Computed values

Compound & Symmetry & Theory & Result \\
\hline
orthorhombic Ta-Co-Ga compound TaCo$_6$Ga$_5$ & Cmmm, no. 65 & r2SCAN meta-GGA & first-neighbor distance r(Co–Ga) 2.49 Å; first-neighbor distance r(Ta–Co) 2.53 Å \\
monoclinic potassium cobalt chromium sulfide KCo$_2$Cr$_3$S$_8$ & C2/m, no. 12 & r2SCAN meta-GGA & first-neighbor distance r(Co–S) 2.20 Å; first-neighbor distance r(Cr–S) 2.34 Å; first-neighbor distance r(K–S) 3.17 Å \\